Simulation summary

## HCHO* → HCO* + H* on acac-precovered Ir(111) (3.1 acac/nm²), 1.61 nm² cell, acac: acetylacetonate
harmonic transition-state theory on r²SCAN+rVV10//rev-vdW-DF2 results
remark: the same calculation in rev-vdW-DF2 missed its lab check on clean surfaces' barriers; the layer rearranges into a lower form than its reference; the layer has a lower arrangement that the search missed; the layer rearranges into a higher form than its reference, and a lower one may exist; the search may have missed a lower arrangement of the layer; the saddle is mainly another motion than the bond's breaking
log10 of the backward rate constant in s⁻¹ (300 °C, per site at unit coverages): 7.3

## reaction Cu(CF3C(O)CC(CF3)O)(cod)* → Cu(cod)* + CF3C(O)CC(CF3)O* on Cu(111), cod: 1,5-cyclooctadiene
harmonic transition-state theory on r²SCAN+rVV10//rev-vdW-DF2 results
remark: the same calculation in rev-vdW-DF2 missed its lab check on barriers; a lower minimum than the products' lies just after the saddle; no saddle, as the path falls straight to the products
log10 of the backward rate constant in s⁻¹ (300 °C, per site at unit coverages): 12.3

## the reaction MoOCl4* → MoCl4* + O* on Mo(321) precovered with 7.2 Cl per nm², 1.11 nm² cell
harmonic transition-state theory on r²SCAN+rVV10//rev-vdW-DF2 results
remark: the same calculation in rev-vdW-DF2 missed its lab check on clean surfaces' barriers; the layer rearranges into a higher form than its reference, and a lower one may exist; an adsorbed state may be short-lived; it may split as it lands; further bonds break past the saddle
log10 of the backward rate constant in s⁻¹ (300 °C, per site at unit coverages): -2.2

## the reaction SiH3Cl* → SiH3* + Cl* on Si-terminated tetragonal MoSi2(112) precovered with 4.0 N(CH3)2 per nm², 1.24 nm² cell
harmonic transition-state theory on RPBE//rev-vdW-DF2 results
remark: an adsorbed state may be short-lived; the barrier may be too low, as DFT didn't follow the whole path
log10 of the backward rate constant in s⁻¹ (300 °C, per site at unit coverages): -1.7

## decomposition of SiHCl3* to SiCl3* + H* over silicon-terminated Mo3Si(110) with preadsorbed fluorine (14.8 atoms/nm²), surface cell area 1.35 nm²
harmonic transition-state theory on rev-vdW-DF2 results
remark: this method missed its lab check on clean surfaces' barriers; the surface itself rearranges; the layer rearranges into a higher form than its reference, and a lower one may exist; the layer rearranges into a lower form than its reference; the layer has a lower arrangement that the search missed; counts from the reactant's rearranged layer; the top may be too high, as its layer is in a higher form than the reactant's; may include a further rebuilding of the surface; the barrier may be too low, as DFT didn't follow the whole path
log10 of the backward rate constant in s⁻¹ (300 °C, per site at unit coverages): 0.5

## the reaction Hf(N(CH3)2)3(Cp)* → Hf(cyclo[CCHCHCHCH])(N(CH3)2)3* + H* on Hf/N-terminated HfN(100)
harmonic transition-state theory on RPBE//rev-vdW-DF2 results
remark: an adsorbate's ring lies on the surface, and has nearly left its metal
log10 of the backward rate constant in s⁻¹ (300 °C, per site at unit coverages): -8.7

## CNH(ads) → NH(ads) + C(ads) on mixed-terminated (Al/Co) CoAl(110)
harmonic transition-state theory on optB88-vdW//rev-vdW-DF2 results
remark: the same calculation in rev-vdW-DF2 missed its lab check on barriers
log10 of the backward rate constant in s⁻¹ (300 °C, per site at unit coverages): -0.1

## reaction Pt(CH3)2(Cp)* → Pt(CH3)2* + (Cp)* on Pt(111)
harmonic transition-state theory on r²SCAN+rVV10//rev-vdW-DF2 results
remark: the same calculation in rev-vdW-DF2 missed its lab check on barriers
log10 of the backward rate constant in s⁻¹ (300 °C, per site at unit coverages): 4.4

## Al(CH3)2ClI(ads) → Al(CH3)2I(ads) + Cl(ads) on Al/Cu-terminated θ-CuAl2(101)
harmonic transition-state theory on r²SCAN+rVV10//rev-vdW-DF2 results
remark: the same calculation in rev-vdW-DF2 missed its lab check on barriers; an adsorbate has partly split
log10 of the backward rate constant in s⁻¹ (300 °C, per site at unit coverages): 7.2

## the reaction CH3CH2OH* → CH3CH2O* + H* on Ru(0001) precovered with 5.9 CH3 per nm², 1.02 nm² cell
harmonic transition-state theory on RPBE//rev-vdW-DF2 results
log10 of the backward rate constant in s⁻¹ (300 °C, per site at unit coverages): 2.0

## reaction Al(Me-amd)Cl* → AlCl* + Me-amd* on Al-terminated NiAl(100), Me-amd: N,N'-dimethylacetamidinate
harmonic transition-state theory on RPBE//rev-vdW-DF2 results
remark: a lower minimum than the products' lies just after the saddle
log10 of the backward rate constant in s⁻¹ (300 °C, per site at unit coverages): 5.8

## cleavage of one Cl atom from adsorbed SiCl4 to form SiCl3* and Cl* on the Sc/Si termination of ScSi(010) (axes chosen so that c < a < b)
harmonic transition-state theory on RPBE//rev-vdW-DF2 results
remark: it probably has a faster way to split; no saddle, as the path falls straight to the products; a reactant or product has no intact minimum
log10 of the backward rate constant in s⁻¹ (300 °C, per site at unit coverages): -16.0

## reaction Ti(Cp)* → Ti* + (Cp)* on Si/Ti-terminated Ti5Si3(0001)
harmonic transition-state theory on rev-vdW-DF2 results
remark: this method missed its lab check on barriers; the program warned about an electronic state
log10 of the backward rate constant in s⁻¹ (300 °C, per site at unit coverages): 6.4

## surface dissociation step SiFN(CH3)2* + * → SiN(CH3)2* + F* on Co/Si-terminated CoSi2(110)
harmonic transition-state theory on optB88-vdW//rev-vdW-DF2 results
remark: the same calculation in rev-vdW-DF2 missed its lab check on barriers
log10 of the backward rate constant in s⁻¹ (300 °C, per site at unit coverages): 5.7

## WSi2(112) surface reaction WOCl4* → WCl4* + O* (tetragonal structure, Si-terminated slab, 14.5 at./nm² of preadsorbed Si), surface cell area 1.24 nm²
harmonic transition-state theory on RPBE//rev-vdW-DF2 results
remark: the surface itself rearranges; an adsorbed state may be short-lived; the layer rearranges into a lower form than its reference; the barrier may be too high, as the path starts above the reactants' lowest state; the saddle has no imaginary mode on a rigid slab; the search may have missed a lower arrangement of the layer; further bonds break past the saddle
log10 of the backward rate constant in s⁻¹ (300 °C, per site at unit coverages): -3.9

## Al(CH3)3* → Al(CH3)2* + CH3* over RhAl(110) terminated by Al and Rh, CH3 precoverage 7.9 nm⁻², surface cell area 1.01 nm²
harmonic transition-state theory on rev-vdW-DF2 results
remark: this method missed its lab check on clean surfaces' barriers; the barrier may be too high, as the path starts above the reactants' lowest state
log10 of the backward rate constant in s⁻¹ (300 °C, per site at unit coverages): 8.9
log10 of the reaction probability per collision from the gas (300 °C, if the layer doesn't block it): -17.0

## reaction Ni(iPr-dad)2* → Ni(iPr-dad)* + iPr-dad* on Al-terminated Ni2Al3(10-11), iPr-dad: 1,4-diisopropyl-1,4-diazabutadiene
harmonic transition-state theory on optB88-vdW//rev-vdW-DF2 results
remark: the same calculation in rev-vdW-DF2 missed its lab check on barriers; the surface itself rearranges; the path may rise further; only an estimate, as no saddle converged
log10 of the backward rate constant in s⁻¹ (300 °C, per site at unit coverages): -32.4

## CH2C(CH)N* → CH2CN* + CH* on the Al/Cu-terminated η2-CuAl(001) surface, indexed with b < c < a
harmonic transition-state theory on optB88-vdW//rev-vdW-DF2 results
remark: the same calculation in rev-vdW-DF2 missed its lab check on barriers
log10 of the backward rate constant in s⁻¹ (300 °C, per site at unit coverages): -0.4

## SiH2I2(ad) → SiH2I(ad) + I(ad) on Ni/Si-terminated NiSi(111) precovered with 7.8 × 10¹⁴ Ni atoms/cm², surface cell area 1.16 nm²
harmonic transition-state theory on optB88-vdW//rev-vdW-DF2 results
remark: the same calculation in rev-vdW-DF2 missed its lab check on clean surfaces' barriers; a bond is so stretched that an adsorbate may be little more than its pieces; the path may rise further; only an estimate, as no saddle converged; further bonds break past the saddle
log10 of the backward rate constant in s⁻¹ (300 °C, per site at unit coverages): 8.7

## dissociation SiHCl3* → SiHCl2* + Cl* on the mixed Ru/Si-terminated RuSi(110) surface (CsCl structure) precovered with 3.1 PF3 per nm², surface cell area 0.97 nm²
harmonic transition-state theory on RPBE//rev-vdW-DF2 results
remark: the path may rise further; only an estimate, as no saddle converged
log10 of the backward rate constant in s⁻¹ (300 °C, per site at unit coverages): 4.5
log10 of the reaction probability per collision from the gas (300 °C, if the layer doesn't block it): -18.2

## the reaction Si3H8* → SiH3SiH2* + SiH3* on Si-terminated TaSi2(10-12) precovered with 7.9 CH3 per nm², 1.53 nm² cell
harmonic transition-state theory on RPBE//rev-vdW-DF2 results
remark: the surface itself rearranges; the layer rearranges into a higher form than its reference, and a lower one may exist; an adsorbed state may be short-lived; the layer has a lower arrangement that the search missed; counts from the reactant's rearranged layer; the top may be too high, as its layer is in a higher form than the reactant's; further bonds break past the saddle
log10 of the backward rate constant in s⁻¹ (300 °C, per site at unit coverages): -1.5

## the reaction Ru(cyclo[C(CH2CH2)CHCHCHCH])(EtCp)* → Ru(EtCp)* + cyclo[C(CH2CH2)CHCHCHCH]* on Al/Ru-terminated RuAl(110)
harmonic transition-state theory on rev-vdW-DF2 results
remark: this method missed its lab check on barriers
log10 of the backward rate constant in s⁻¹ (300 °C, per site at unit coverages): 1.7

## cleavage of Si2H6* to 2 SiH3* on Co/Si-terminated CoSi(100) at 3.4 CH2CHCH2 nm⁻² precoverage, surface cell area 1.17 nm²
harmonic transition-state theory on r²SCAN+rVV10//rev-vdW-DF2 results
remark: the same calculation in rev-vdW-DF2 missed its lab check on clean surfaces' barriers; the layer rearranges into a higher form than its reference, and a lower one may exist; only an estimate, as no saddle converged; the slab's lower magnetic state isn't used
log10 of the backward rate constant in s⁻¹ (300 °C, per site at unit coverages): 1.9
log10 of the reaction probability per collision from the gas (300 °C, if the layer doesn't block it): 0.0

## adsorbed SiH4 → adsorbed SiH3 + adsorbed H on Rh(111) bearing 2.5 Me-amd ligands per nm², 1.57 nm² cell, Me-amd: N,N'-dimethylacetamidinate
harmonic transition-state theory on optB88-vdW//rev-vdW-DF2 results
remark: the same calculation in rev-vdW-DF2 missed its lab check on clean surfaces' barriers; a bond is so stretched that an adsorbate may be little more than its pieces; the path may rise further; only an estimate, as no saddle converged
log10 of the backward rate constant in s⁻¹ (300 °C, per site at unit coverages): -8.3

## reaction Al(CH3)3* → Al(CH3)2* + CH3* on Al-terminated γ-TiAl(110) precovered with 4.4 N(CH3)2 per nm², surface cell area 1.37 nm²
harmonic transition-state theory on RPBE//rev-vdW-DF2 results
remark: the layer rearranges into a higher form than its reference, and a lower one may exist; the saddle has no imaginary mode on a rigid slab
log10 of the backward rate constant in s⁻¹ (300 °C, per site at unit coverages): 0.8

## surface reaction AlBr2_ads → AlBr_ads + Br_ads on single-crystal W(110)
harmonic transition-state theory on r²SCAN+rVV10//rev-vdW-DF2 results
remark: the same calculation in rev-vdW-DF2 missed its lab check on barriers
log10 of the backward rate constant in s⁻¹ (300 °C, per site at unit coverages): 8.8

## SiHCl3* → SiHCl2* + Cl* step on NiSi2(111) with Si termination and 8.7 Cl per nm² preadsorbed, surface cell area 1.15 nm²
harmonic transition-state theory on rev-vdW-DF2 results
remark: this method missed its lab check on clean surfaces' barriers; the surface itself rearranges; the layer rearranges into a higher form than its reference, and a lower one may exist; an adsorbed state may be short-lived; the barrier may be too high, as the path starts above the reactants' lowest state
log10 of the backward rate constant in s⁻¹ (300 °C, per site at unit coverages): 4.4

## reaction Ti(N(CH3)2)3(Cp)* → Ti(cyclo[CCHCHCHCH])(N(CH3)2)3* + H* on Si-terminated TiSi(210) (axes b < c < a)
harmonic transition-state theory on rev-vdW-DF2 results
remark: this method missed its lab check on barriers; an adsorbate's ring lies on the surface, and has nearly left its metal; the barrier may be too low, as DFT didn't follow the whole path
log10 of the backward rate constant in s⁻¹ (300 °C, per site at unit coverages): -0.1

## reaction ZrBr* + H* → Zr* + HBr* on Al-terminated D023-ZrAl3(110)
harmonic transition-state theory on rev-vdW-DF2 results
remark: this method missed its lab check on barriers
log10 of the backward rate constant in s⁻¹ (300 °C, per site at unit coverages): 12.7

## dissociation step *Ti(NH2)(HI)I2 → *Ti(NH2)I2 + *HI on the (100) facet of TiN terminated by both N and Ti
harmonic transition-state theory on r²SCAN+rVV10//rev-vdW-DF2 results
remark: the same calculation in rev-vdW-DF2 missed its lab check on barriers; no saddle was found on the path
log10 of the backward rate constant in s⁻¹ (300 °C, per site at unit coverages): 13.1

## elementary step SiH3N(C(CH3)(NCH(CH3)2))(CH(CH3)2)* → SiH2N(C(CH3)(NCH(CH3)2))(CH(CH3)2)* + H* over Co(0001)
harmonic transition-state theory on rev-vdW-DF2 results
remark: this method missed its lab check on barriers; the path may rise further; it probably has a faster way to split; only an estimate, as no saddle converged; further bonds break past the saddle
log10 of the backward rate constant in s⁻¹ (300 °C, per site at unit coverages): -8.7
log10 of the reaction probability per collision from the gas (300 °C): -2.8